SrZrN2 in No. 166
functional: r2SCAN
low-frequency dielectric constant: 178.0

HgCd3Te4 in P-43m
functional: r2SCAN+rVV10
directionally averaged linear thermal expansion coefficient αL at 1000 K: 4.5 ppm/K
directionally averaged linear thermal expansion coefficient αL at 1300 K: 4.5 ppm/K

Zn3MoN4 in Pmn21
functional: r2SCAN
remark: signs depend on the cell's orientation
linear electrooptic coefficient r51 (ionic term): -0.64 pm/V
linear electrooptic coefficient r13 (ionic term): -0.57 pm/V
linear electrooptic coefficient r33 (ionic term): 0.03 pm/V
linear electrooptic coefficient r23 (ionic term): -0.24 pm/V
linear electrooptic coefficient r42 (ionic term): -0.15 pm/V

BaLa2F8 in No. 12
functional: r2SCAN
√⟨u_a²⟩ of F at 298 K: 0.151 angstrom
root-mean-square displacement of fluorine atoms along b at 298 K: 0.133 angstrom
rms vibrational amplitude of fluorine in the c direction at 298 K: 0.136 angstrom

Sr6P3N in R-3
functional: r2SCAN + SOC
remark: The undoped crystal's own electrons and holes change the coefficient by 10 μV/K or more up to 10¹⁹ per cm³ at 900 K, and the second set's often at heavier doping and lower temperature too. Those values hang on the gap, and on giving electrons and holes the same relaxation time. r2SCAN usually makes a gap too narrow. HSE06 gives these bands a gap of 1.54 eV; The holes are so heavy that they may hop rather than move in bands, which the calculation assumes
Seebeck coefficient S (undoped, DOS scattering, 900 K): -608 μV K⁻¹

VO in Pmmn
functional: r2SCAN+U
magnetic moment per atom: 0.00 μ_B/atom

barium aluminum pentafluoride in No. 19, hole-type charge carriers
functional: r2SCAN + SOC
remark: The holes are so heavy that they may hop rather than move in bands, which the calculation assumes
S at carrier concentration 1e+18 cm⁻³ and T = 900 K: 898 μV K⁻¹
S at carrier concentration 1e+19 cm⁻³ and T = 900 K: 700 μV K⁻¹
S at carrier concentration 1e+20 cm⁻³ and T = 900 K: 502 μV K⁻¹
S at carrier concentration 1e+21 cm⁻³ and T = 900 K: 304 μV K⁻¹

Ca2BiIrO8 in No. 65
functional: r2SCAN + SOC
remark: The undoped crystal's own electrons and holes change the coefficient by 10 μV/K or more up to 10¹⁹ per cm³ at 600 K and up to 10²⁰ at 900 K, and the second set's often at heavier doping and lower temperature too. Those values hang on the gap, and on giving electrons and holes the same relaxation time. r2SCAN usually makes a gap too narrow. HSE06 gives these bands a gap of 1.25 eV
Seebeck coefficient S of the undoped material at 300 K: 283 μV K⁻¹
Seebeck coefficient S of the undoped material at 600 K: 249 μV K⁻¹
Seebeck coefficient S of the undoped material at 900 K: 205 μV K⁻¹